{"formula": "Pt₆AgIn", "sg": "P4/mmm", "case": "neutral indium vacancy, supercell size: 32 atoms, reference: pure elements", "xc": "PBEsol", "formation energy [eV]": 2.6}
{"formula": "In7GaP6As2", "sg": "Pm", "case": "neutral In vacancy (site 7 of 7), 32-atom cell, from the pure elements", "xc": "AM05", "remark": "doubtful: it includes the strain energy of another functional's geometry", "formation energy [eV]": 3.6}